1. AlTaO4 in Cmc21: r²SCAN+rVV10 E_f -2.99 eV atom⁻¹
2. CdHg3SeTe3 in No. 8: PET-OMat-S+D3(BJ) (machine-learned potential) E_f -0.17 eV atom⁻¹
3. HgZnTe2 in No. 156: PET-MAD-S 1.6 (machine-learned potential) E_f -0.38 eV atom⁻¹
4. La3PTe2 in No. 139: PBE+D3 (remark: doubtful: it includes the strain energy of another functional's geometry) E_f -1.61 eV atom⁻¹
5. nickeline (NiAs): GGA-PBEsol E_f -0.33 eV atom⁻¹; vs measured: formation enthalpy -72 kJ/mol (hexagonal, 298 K)
6. VGe2As in No. 160, isolated sheet, 1L nanosheet: DFT-LDA (remark: doubtful: it includes the strain energy of another functional's geometry) E_f 0.22 eV atom⁻¹
7. Fe2CoNi in No. 47: GGA-PBE E_f 0.00 eV atom⁻¹
8. Zn2Cd2SSeTe2 in No. 25: GGA-PBEsol E_f -0.49 eV atom⁻¹
9. In2Ga3AlN6 in No. 156: revPBE (remark: doubtful: it includes the strain energy of another functional's geometry) E_f -0.17 eV atom⁻¹
10. Zr2TaC2N in No. 139: DFT-LDA (remark: doubtful: it includes the strain energy of another functional's geometry) E_f -1.24 eV atom⁻¹
11. HfZrCl8 in No. 3: PET-OMat-S+D3(BJ) (machine-learned potential) E_f -2.13 eV atom⁻¹
12. InGaSeTe in No. 160: r²SCAN (remark: doubtful: it includes the strain energy of another functional's geometry) E_f -0.56 eV atom⁻¹
13. HfSnGeSiO8 in No. 2: MACE-MPA-0 (machine-learned potential) E_f -2.42 eV atom⁻¹
14. Cd2SSe in No. 156: GGA-PBE E_f -0.64 eV atom⁻¹
15. GeSi2N4 in No. 6: GGA-PBEsol E_f -0.88 eV atom⁻¹
16. SiGe in No. 45: r²SCAN+rVV10 (remark: doubtful: it includes the strain energy of another functional's geometry) E_f 0.18 eV atom⁻¹
17. Ge3Si2C in No. 44: r²SCAN+D3(BJ) (remark: doubtful: it includes the strain energy of another functional's geometry) E_f 0.34 eV atom⁻¹
18. Ga3Al3As2Sb4 in No. 8: r²SCAN (remark: doubtful: it includes the strain energy of another functional's geometry) E_f -0.31 eV atom⁻¹
19. θ-Al2O3 in C2/m: DFT-LDA (remark: doubtful: it includes the strain energy of another functional's geometry) E_f -3.38 eV atom⁻¹; vs measured: Al2O3 (corundum (α), R-3c): formation enthalpy -399.09 kcal/mol (298 K)
20. BaZrAl4Ge4 in No. 10: MACE-MPA-0 (machine-learned potential) E_f -0.25 eV atom⁻¹
21. Sb4Se3S3, isolated sheet: PBEsol+D3(BJ) (remark: doubtful: it includes the strain energy of another functional's geometry) E_f -0.23 eV atom⁻¹
22. PbCdTe2O6 in No. 6: GGA-PBE (remark: doubtful: it includes the strain energy of another functional's geometry) E_f -0.81 eV atom⁻¹
23. BiS2 in No. 12: GGA-PBEsol (remark: doubtful: it includes the strain energy of another functional's geometry) E_f -0.31 eV atom⁻¹
24. WMoTe4 in Pmn21: SevenNet-0 (machine-learned potential) (remark: doubtful: it includes the strain energy of another functional's geometry) E_f -0.24 eV atom⁻¹